Calculated properties

Compound & Symmetry & Case & Method & Remark & Result \\
\hline
4H-SiC & P6$_{3}$mc, No. 186 & ($\mathrm{S_{C}}$ + $\mathrm{Ga_{Si}}$) complex, 4H polytype, charge 0, spin 1/2, on the hexagonal site of C and the hexagonal site of Si, about C1 symmetry, nucleus: C with 4 Si at 1.87 to 1.90 Å, 4.52 Å from the atom with the most spin & DD-PBE0 on HSE06 geometries & may not be the lowest state of this charge; the cell is far too small for this state; sensitive to the k-mesh; rough, as it's sensitive to the k-mesh & ¹³C Fermi contact term a 35.2 MHz; ¹³C anisotropic hyperfine parameter b (A∥ = a + 2b) 0.59 MHz \\
cubic diamond (C) & - & point defect $\mathrm{Mo_{C}}$, charge +1, spin 1/2, about C2v symmetry, nucleus: C with 3 C at 1.50 to 1.54 Å and 1 Mo at 1.86 Å, 1.86 Å from the atom with the most spin, mean of 2 alike & DD-PBE0 on HSE06 geometries & - & ¹³C Fermi contact term a -12.8 MHz; ¹³C anisotropic hyperfine parameter b (A∥ = a + 2b) -1.01 MHz; ∫(ρ↑ − ρ↓) dV over the atom's Voronoi cell 0.015 electrons \\